Computed values

Crystal & Symmetry & System & Functional & Remark & Result \\
\hline
BeCu2I4 & I-42m & Zn substituting for Cu, 1 in 10 & SOGGA & - & total spin moment m$_{s}$ of the cell 0.992 Bohr magnetons; largest atomic spin magnetic moment 0.289 Bohr magnetons \\
YNiAlGa & Cmc2$_{1}$, No. 36 & - & HISS & - & DOS within ~0.4 eV of E$_{F}$ 0.317 states/eV per atom; Hill shear modulus 62.76 GPa; aggregate Young's modulus Y (VRH) 155.9 GPa; VRH Poisson's ratio 0.242; polycrystalline P-wave velocity 5.606 km/s; transverse sound velocity v$_{t}$ of the polycrystalline aggregate 3.271 km/s \\
NaAg$_{2}$TlSe$_{2}$ & P-3m1, No. 164 & - & DFT-PBEsol & - & bulk modulus B 38 GPa \\
Y$_{5}$N & R-3m, No. 166 & - & DFT-PBEsol & - & DOS within ~0.4 eV of E$_{F}$ 1.072 states/eV per atom \\
AuCu$_{2}$Sn$_{3}$ & P-3m1, No. 164 & $\mathrm{Ge_{Sn}}$ defect (site 2 of 3), 1/18 substitution & r²SCAN+SOC & - & DOS within ~0.4 eV of E$_{F}$ 0.307 states/eV per atom \\
Ca$_{2}$Au$_{4}$Ga$_{3}$Sn & P-4m2, No. 115 & neutral $\mathrm{V_{Ca}}$ defect, 30-atom supercell & DFT-r2SCAN & - & DOS within ~0.4 eV of E$_{F}$ 0.377 states/eV per atom \\
Zr$_{2}$VSi$_{2}$ & P4/mbm, No. 127 & (100) slab, t$_{film}$ = 13.3 Å & DFT-PBEsol & - & DOS within ~0.2 eV of E$_{F}$ 0.736 states/eV per atom; near-E$_{F}$ spin polarization -6.34 %; largest atomic spin magnetic moment 1.411 Bohr magnetons \\
ScCu$_{2}$InO$_{4}$ & C2/m, No. 12 & $\mathrm{Cd_{Cu}}$ defect (site 2 of 3), 1/8 substitution & r²SCAN+rVV10 & - & substitutional energy 0.6 eV \\
BaSeP$_{2}$O$_{8}$ & C2/m, No. 12 & - & DFT-PBEsol & - & Hill shear modulus 36.96 GPa; aggregate Young's modulus Y (VRH) 92.76 GPa; VRH Poisson's ratio 0.255; polycrystalline P-wave velocity 5.266 km/s; transverse sound velocity v$_{t}$ of the polycrystalline aggregate 3.020 km/s; Debye temperature (elastic) 415.7 K \\
CoNi$_{2}$Cu$_{3}$Al$_{6}$ & Cmmm, No. 65 & $\mathrm{Fe_{Ni}}$ defect, 1/4 substitution & DFT-PBEsol & doubtful & total spin moment m$_{s}$ of the cell 1.176 Bohr magnetons; largest atomic spin magnetic moment 0.840 Bohr magnetons \\
La$_{3}$In$_{4}$Ge & I4/mcm, No. 140 & $\mathrm{Tl_{In}}$ defect, 1/16 substitution & DFT-r2SCAN & doubtful: the cells may differ in a second way, such as a distortion that only some of them made, so their differences needn't come from the stated change & DOS within ~0.4 eV of E$_{F}$ 0.602 states/eV per atom \\
TaNiPt & Pmmn, No. 59 & - & DFT-PBEsol & - & heat of formation -0.5 eV per atom \\
CsHPtF$_{6}$ & C2, No. 5 & $\mathrm{Fe_{Pt}}$ defect, 1/4 substitution & BLYP & - & total spin moment m$_{s}$ of the cell 4 Bohr magnetons; largest atomic spin magnetic moment 3.132 Bohr magnetons \\
Mg$_{6}$FePd$_{5}$In$_{2}$ & P1, No. 1 & dopants on nearby sites & SOGGA & - & DOS within ~0.4 eV of E$_{F}$ 0.445 states/eV per atom; near-E$_{F}$ spin polarization -17.57 %; total spin moment m$_{s}$ of the cell 3.848 Bohr magnetons; largest atomic spin magnetic moment 2.215 Bohr magnetons \\
Bi2Sb4STe8 & Cm & - & rVV10 & - & heat of formation -0.2 eV per atom \\
Rb$_{2}$NaMnH$_{6}$ & P-3m1, No. 164 & neutral $\mathrm{V_{Rb}}$ defect, 60-atom supercell & DFT-PBEsol & - & total spin moment m$_{s}$ of the cell 13 Bohr magnetons \\
delafossite AgAlO$_{2}$ & R-3m, No. 166 & $\mathrm{Hg_{Al}}$ defect, 1/7 substitution & rev-vdW-DF2 & - & total spin moment m$_{s}$ of the cell 0.996 Bohr magnetons; largest atomic spin magnetic moment 0.135 Bohr magnetons \\
Ta$_{5}$Ga$_{3}$ & I4/mcm, No. 140 & (101) slab, t$_{film}$ = 11.3 Å & r²SCAN+SOC & doubtful: it includes the strain energy of another functional's geometry & surface formation energy 2.4 J/m^2 \\
HfS$_{2}$ & R-3m, No. 166 & - & MGGAC & - & hole conductivity effective mass (directional harmonic mean) 0.894 m₀ \\
LaPtSn & P31m & neutral Sn vacancy, 27-atom cell, from the pure elements & DFT-HSE06 & doubtful: it includes the strain energy of another functional's geometry & formation enthalpy 2.3 eV \\
ScTaAu8 & P4/m & - & MACE-MPA-0 (machine-learned potential) & - & transverse sound velocity v$_{t}$ of the polycrystalline aggregate 1.454 km/s; Debye temperature (elastic) 187.4 K \\
AuSnAs & P3m1 & - & DFT-PBEsol & - & heat of formation -0.1 eV per atom \\
SrCaTi2O6 & I-42m & (100) surface, 10.8 Å film & BEEF-vdW & doubtful: it includes the strain energy of another functional's geometry & surface formation energy 0.9 J/m^2 \\
Sc$_{4}$RhNi$_{2}$ & R-3m, No. 166 & neutral $\mathrm{Ni_{i}}$ defect, 28-atom cell, μ$_{i}$ = μ$_{i}$(pure element) & DFT-HSE06 & doubtful: it includes the strain energy of another functional's geometry & formation enthalpy -1.0 eV \\
LiLa$_{2}$AuO$_{2}$Te$_{2}$ & P-4m2, No. 115 & $\mathrm{F_{O}}$ defect (site 2 of 2), 1/8 substitution & N12 & - & theoretical largest E$_{g}$ near the Fermi energy 1.239 eV; theoretical occupied-unoccupied gap 0.000 eV \\
InZnVF$_{6}$ & P312, No. 149 & (11-20) slab, t$_{film}$ = 5.3 Å & HISS & - & conduction band minimum below the vacuum level 2.3 eV \\
CsCaHCl$_{2}$ & P4/mmm, No. 123 & - & DFT-PBEsol & - & bulk modulus B 27 GPa \\
CsRbPdH2 & Cmcm & - & DFT-PBEsol & - & theoretical band gap E$_{g}$ 1.2 eV \\
VNi$_{5}$ & Cmmm, No. 65 & neutral $\mathrm{Vac_{V}}$ defect, supercell size: 36 atoms, chemical potential limit: Ni-rich & DFT-r2SCAN & - & formation enthalpy 2.0 eV \\
TiPtAu & P4/nmm, No. 129 & (100) slab, t$_{film}$ = 10.1 Å & DFT-PBEsol & - & surface formation energy 2.4 J/m^2 \\
ilmenite-type MgGeO3 & R-3 & Ru substituting for Ge, 25% Ru & BLYP & - & total spin moment m$_{s}$ of the cell 2 Bohr magnetons; largest atomic spin magnetic moment 1.382 Bohr magnetons \\
Ga$_{6}$AlSb$_{7}$ & Imm2, No. 44 & - & revM11 & - & theoretical largest E$_{g}$ near the Fermi energy 4.664 eV; theoretical occupied-unoccupied gap 4.664 eV \\